According to r2SCAN+rVV10, from the optical spectrum, orthorhombic NaAuZn (space group Pnma) has a free-carrier plasma frequency ωp of 5.40 eV.
According to r2SCAN, from the optical spectrum, cubic NbPdZn2 (space group Fm-3m) (wavelength: 633, thickness: 10) has a free-carrier plasma frequency ωp of 3.53 eV.